Computed values

With revTPSS, we obtain for SrPbSiGeO6 (#47) (remark: doubtful: it includes the strain energy of another functional's geometry) a mixing energy relative to SrPbGe2O6 and SrPbSi2O6 in the P4/mmm structure of 1.034 meV atom⁻¹.